First-principles data

compound, symmetry, system, theory, remark, result
tetragonal Pt2Si, "I4/mmm, #139", "free-standing 0.77 nm diameter [100] nanowire, 12 atoms per repeat, as Pt8Si4, 300 K, current along the wire", RPBE on rescaled r²SCAN geometries, not checked against measurements, "Sharvin conductance 1.90 G₀; area-specific ballistic conductance G_bal/A 0.306 ×10¹⁵ S/m²; ballistic conductance per unit area normalised by its bulk value 0.625; conductivity ratio σ/σ_bulk assuming equal, constant relaxation times 0.136"
orthorhombic PdSi, "Pnma, #62", "free-standing 0.86 nm diameter [001] nanowire, 24 atoms per repeat, as Pd12Si12, 300 K, current along the wire", PBEsol on rescaled r²SCAN geometries, not checked against measurements; partly reconstructed from the ideal cut, ballistic electrical conductance for a chemical potential shift of -0.2 eV 2.25 G₀; ballistic electrical conductance for a chemical potential shift of -0.1 eV 3.01 G₀; ballistic electrical conductance for a chemical potential shift of +0.1 eV 1.98 G₀; ballistic electrical conductance for a chemical potential shift of +0.2 eV 1.69 G₀